According to r²SCAN+rVV10 with PBEsol's Born charges and ε∞, a (101) superlattice of rutile TiO2 and ZrO2 (3 and 1 cation planes in turn, stress-free, space group P21/c, the ideal rutile cell's axes, single domain at 0 K and fixed strain) (remark: this method missed its lab check; the rutile cell can't hold a distortion that may lower it; undoped rutile TiO2 comes out much too soft) has an avg. static dielectric constant κ of 223, a static ε_r normal to the layers of 132, an ε_a(0) of 160, a static relative permittivity along the b axis of 311 and a static dielectric tensor component ε_cc of 197.
At the optB88-vdW//rev-vdW-DF2 level, the Al(CH3CH(CH2)CH3)3Cl surface species on the Al-terminated (100) facet of NiAl (remark: the same calculation in rev-vdW-DF2 missed its lab check) shows a ΔE_f [Al(s), CH4(g), HCl(g), H2(g) reference] of 3.81 eV.
According to PBEsol, a single Ag adatom at an A step (with a square microfacet) of Hf(0001) (remark: the same calculation in r2SCAN+rVV10 missed its lab check on metal adatoms) has an energy change on adsorbing a free atom at the step's foot (negative if bound) of -3.744 eV.
According to transition-state theory on r²SCAN+rVV10 with PBEsol's prefactor, isolated Mo(ads) at step B (triangular microfacet) of Ru(0001) (remark: this method missed its lab check on barriers; the program warned about an electronic state; the slab's magnetism may be an artefact; the prefactor is assumed, and may be tenfold off) has a step-down rate per path via exchange with a step-edge atom at 25 °C of 15000 s⁻¹ and a step-down rate per path via exchange with a step-edge atom at 100 °C of 720000 s⁻¹.
According to r²SCAN-D4//ωB97X-D3(BJ), the pre-reactive complex for gas-phase ligand exchange between InH2Cl and AlH3 to form InH3 and AlH2Cl (S = 0) (remark: not checked against measurements) has an enthalpy change from the free reactants at 298 K of -104.2 kJ mol⁻¹.
At the BEEF-vdW on rescaled rev-vdW-DF2 geometries level, the Ir_Ta defect 0.8 Å beneath the Si-terminated (10-12) surface of TaSi2 (remark: the same calculation in rev-vdW-DF2 missed its lab check on pure metals) shows a substitution energy of Ir for Ta relative to bulk Ir and bulk Ta of -0.22 eV and an E_seg (vs. equivalent site 4.2 Å deep, negative when this site is preferred) of -1.31 eV.
According to HISS, H_i near a-SiO2 on β-Ga2O3(-201) (1.6 Å into the amorphous SiO2 from interface 2, bonded to 1 O at charge +1, bonded to 1 Ga at charge -1, Fermi level at the VBM of β-Ga2O3, against H2 molecules) (remark: one site in one model; not converged with the cell's size; its depth differs with its charge; not checked against measurements) has a formation energy of the defect with charge q = +1 of -4.25 eV.
At the RPBE-D3//r²SCAN+rVV10 level, PH3/GaAs(110)-(OH,H) with one OH on every top Ga and one H on every top As (molecular adsorption, coverage 0.74 nm⁻²) (remark: not checked against measurements; the surface is metastable, as it has a lower form) shows an electronic adsorption energy ΔE_ads, exothermic negative of -0.28 eV.
According to r²SCAN+rVV10, single-layer α-In2Se3-structured Al2SSe2 with atomic planes S/Al/Se/Al/Se from the bottom up (the polar form is the one with its fourfold metal below, uniform polarization reversal at fixed lattice, at the transition state) (remark: not checked against measurements) has a shortest Al–S bond length for 6-coordinate Al of 2.31 angstrom, a maximum Al-S distance for Al with 6 neighbors of 2.39 angstrom, a shortest Al–Se bond length for 6-coordinate Al of 2.35 angstrom and a maximum Al-Se distance for Al with 6 neighbors of 3.40 angstrom.
At the CCSD(T)//ωB97X-D3(BJ) level, the gas-phase reaction WCl5 + SiH3OH → W(OSiH3)Cl4 + HCl (second reactant: a molecular model of a lone silanol, in its smallest model; surface modeled: silica) (remark: not checked against measurements; strong spin-orbit coupling is left out) shows an enthalpy of reaction at 298 K of -47.5 kJ mol⁻¹.
According to binary-encounter-Bethe (BEB) theory on G0W0 levels//ωB97X-D3(BJ), gaseous TiBr (name: titanium monobromide) (remark: not checked against measurements) has an electron-impact ionisation rate coefficient for Maxwellian electrons at kT = 2 eV of 1e-15 m³/s, an electron-impact ionisation rate coefficient for Maxwellian electrons at kT = 3 eV of 5.6e-15 m³/s, an electron-impact ionisation rate coefficient for Maxwellian electrons at kT = 5 eV of 2.5e-14 m³/s and an electron-impact ionisation rate coefficient for Maxwellian electrons at kT = 10 eV of 9.5e-14 m³/s.
According to rev-vdW-DF2 on r²SCAN+rVV10 geometries, the reaction Si-O + H2 → Si-H + H-O of one molecule with one Si-O bond in regular-density glassy SiO2 (structure created by bond switching) (for one representative 1.6 Å Si–O bond, attacked Si coordinated by 4 O, leaving O by 2 Si, Si–O–Si angle 147°) (remark: not checked against measurements; the glass is a bond-switching model) has an E(pre-reaction complex) − E(empty glass) − E(free molecule) of -0.13 eV.
According to r2SCAN, Sr on Hf's site next to Ti on Hf's site in monoclinic HfO2 (P21/c) (charge -2, atom: O with 1 Ti at 1.77 Å, 1 Hf at 2.12 Å and 1 Sr at 2.36 Å, 1.8 Å from the defect) has a ground-state Bader charge of O of -1.18 e and an O Bader charge variation ΔQ with respect to the perfect lattice of 0.11 e.
According to r²SCAN+rVV10, wurtzite-type AlN with yttrium substituted on 8.33% of the cation sites ((0001) film, equibiaxial strain 0%, one SQS realization (Al44Y4N48), lowest unconstrained path found for polarization switching in 48 f.u.) (remark: not checked against measurements) has a switching barrier E_b of 74.8 meV per formula unit.
At the PBEsol ΔSCF on r²SCAN geometries level, Li on Al's site next to a vacancy of N in wurtzite AlN (P63mc) (charge +1, atom: Li with 3 N at 1.92 to 1.95 Å, part of the defect) (remark: such values missed their lab check, which had only other elements) shows a Li 1s binding energy minus that of lithium substituting for aluminum in charge state -2 of 1.80 eV.
According to RPBE on r²SCAN geometries, beryllium diffusing by the vacancy mechanism in tantalum mononitride (TaN) (#187) (substitutional on the N site, paired with V_N) (remark: the same calculation in r2SCAN missed its lab check; may not be converged with the cell's size) has a Q at fixed vacancy concentration of 2.67 eV.